Simulation summary

compound & system & functional & remark & result \\
\hline
reaction Ru(C2H5)Cp(CO)2* → Ru(C2H4)Cp(CO)2* + H* on Ru(0001) precovered with 10.1 O per nm² & simulation cell of 1.59 nm² in the surface plane & harmonic transition-state theory on r2SCAN+rVV10//rev-vdW-DF2 & the same calculation in rev-vdW-DF2 missed its lab check on clean surfaces' barriers; may be too fast, as any rise to the separated fragments isn't counted & log10(k1/s⁻¹), forward step, T = 200 °C 4.1; log10(k1/s⁻¹), forward step, T = 300 °C 6.0; log10(k1/s⁻¹), forward step, T = 400 °C 7.3 \\
CH3CH2OH* + I* -> CH3CH2O* + HI* on Mo (110) & - & harmonic transition-state theory on rev-vdW-DF2 & this method missed its lab check on barriers & log10(kf/s⁻¹) at 200 °C, per site at unit coverages 1.5; log10(kf/s⁻¹) at 300 °C, per site at unit coverages 3.5; log10(kf/s⁻¹) at 400 °C, per site at unit coverages 4.9; log10(k_rev/s⁻¹) at 300 °C, per site at unit coverages 9.6 \\